| Crystal | Functional | Result |
|---|---|---|
| Pd(111) on LiF(001) (rock salt structure) | r2SCAN+rVV10 | interface spacing 2.77 Å |
| MgO(100)/ScNiSb(110) heterostructure | r2SCAN+rVV10 with HSE06 band edges | ΔEv (MgO relative to ScNiSb) -4.11 eV; ΔEc (MgO relative to ScNiSb) 2.23 eV |